DFT results

HSE06+SOC predicts that hole carriers in full-Heusler AuBa2Sb has a thermoelectric power (TEP) at 600 K with doping of 1e+18 per cubic centimetre of 623 uV/K, a thermoelectric power (TEP) at 600 K with doping of 1e+19 per cubic centimetre of 426 uV/K, a thermoelectric power (TEP) at 600 K with doping of 1e+20 per cubic centimetre of 237 uV/K and a thermoelectric power (TEP) at 600 K with doping of 1e+21 per cubic centimetre of 100 uV/K. r2SCAN+U predicts that F6LiMnV (space group P42nm) has a vibrational Helmholtz energy A_vib at 50 K of 52 meV per atom, a vibrational Helmholtz energy A_vib at 100 K of 50 meV per atom, a vibrational Helmholtz energy A_vib at 200 K of 39 meV per atom, a vibrational Helmholtz energy A_vib at 298 K of 19 meV per atom, a vibrational Helmholtz energy A_vib at 600 K of -81 meV per atom and a vibrational Helmholtz energy A_vib at 1000 K of -270 meV per atom. r²SCAN predicts that CaCu3Ga2O12Sb2 (space group Pn-3) (temperature: 600 K) has a phonon frequency at 50% of cumulative κ_lat (grain size 100 nm) of 85 cm⁻¹ and a phonon frequency at 90% of cumulative κ_lat (grain size 100 nm) of 210 cm⁻¹. r²SCAN gives AgAuSe4 (space group P2/c) (temperature: 300 K) a cubic anharmonic force as a percentage of the harmonic force at classical thermal displacements of 20, a percentage share of four-phonon interactions in the scattering of heat-conducting phonons of 15 and a Wigner coherence term as a percentage of total κL of 7.